Simulation summary

MVS predicts that ZnSnSbBi [R3m] has an average DOS within approximately ±0.2 eV of the Fermi level of 0.075 states/eV per atom.
DFT-LDA gives Pt₃Ga [#221] (cell parameters taken from Pt₃Pb) an average DOS within approximately ±0.2 eV of the Fermi level of 0.816 states/eV per atom and a mean magnitude of the group velocity on the Fermi surface of 3.026 10⁵ m/s.
HISS+SOC gives Hf₂GaN [#160] (at a pressure of 10 GPa) an average DOS within approximately ±0.2 eV of the Fermi level of 0.271 states/eV per atom and a mean magnitude of the group velocity on the Fermi surface of 6.345 10⁵ m/s.
LDA (VWN) gives PtAg₃ [#221] (biaxial ε∥ = +1%, (111) plane) an average DOS within approximately ±0.2 eV of the Fermi level of 0.329 states/eV per atom and a mean magnitude of the group velocity on the Fermi surface of 8.563 10⁵ m/s.